Calculated properties

1. Sc7In2B10Bi (space group P3m1): r²SCAN shear modulus 85 GPa, Young's modulus 203 GPa
2. Ti2PTeS (space group R3m): r2SCAN+D3 magnetic moment 0.0 μB per atom
3. Y7As3Se6 (space group P-31m): r²SCAN density 5.00 g/cm³, energy above competing phases 7 meV/atom, cohesive energy 5.34 eV/atom
4. CdSiTe3 (space group C2/m): r2SCAN+rVV10 magnetic moment 0.0 μB per atom
5. Y8AuSc7O16(O2)8 (space group Cm): r²SCAN volume 12 Å³ per atom
6. Fe2NiSi (space group F-43m): r²SCAN volume 11 Å³ per atom
7. Tm3Ni6Cu2 (space group Im-3m), carbon interstitial defect: r²SCAN (remark: 4f moments left out) binding energy of one added C atom 0.93 eV, volume that one added C atom takes up -2.7 Å³, change of the cell's net moment with one C atom added 0.00 μB
8. SrMgC4 (space group P42/nnm): HSE06 computed least direct gap 4.55 eV
9. NaCa3RuO6 (space group R-3c): HSE06 computed least direct gap 2.86 eV
10. Sc23CmTe12S24 (space group Pmm2): r2SCAN+rVV10 bulk modulus 56 GPa
11. KTi2VSb5 (space group Cmmm): r2SCAN+rVV10 density 5.48 g/cm³, energy above competing phases 41 meV/atom, cohesive energy 3.72 eV/atom, states at Fermi level 0.44 per eV per atom
12. ScZrIrPtSb2 (space group R3m): HSE06 volume 21 Å³ per atom
13. ScTa2C3 (space group P-3m1): r²SCAN bulk modulus 273 GPa
14. CaMgSe2 (space group R-3m): r²SCAN electronic permittivity by r2SCAN 5.46
15. RbPtCu5AlAs2 (space group P3m1): r²SCAN magnetic moment 0.0 μB per atom
16. ordered In0.5Al0.5Sb (space group I-42d), hydrogen interstitial defect: the study of a defect (r2SCAN+rVV10, against HSE06's band edges) defect's formation energy in mid-gap, under the growth that favours it 1.75 eV
17. CaPd9Hg2 (space group I4/mmm), interstitial H: r²SCAN binding energy of one added H atom 0.30 eV, volume that one added H atom takes up 4.0 Å³, change of the cell's net moment with one H atom added 0.00 μB
18. Sc3AgSb2Te2 (space group R3m): r²SCAN density 5.64 g/cm³, energy above competing phases 64 meV/atom, cohesive energy 4.08 eV/atom, states at Fermi level 0.14 per eV per atom
19. ZrNbGaGe3 (space group C2): r²SCAN formation energy -0.4 eV per atom
20. TlBa2SbO6 (space group C2/m), (31-1) face: r²SCAN ionization energy 6.1 eV
21. Pt4Si (space group R-3m): r²SCAN volume 16 Å³ per atom
22. LiMnSe2 (space group I-42d), (312) face: r²SCAN surface energy 0.5 J/m²
23. CsOCN (space group Ima2): the study of doping limits (r2SCAN, against HSE06's band edges) n-type doping limit below the conduction-band bottom 1.56 eV, p-type doping limit above the valence-band top 3.29 eV
24. Cd3Se2S (space group Cc): r2SCAN+rVV10 bulk modulus 57 GPa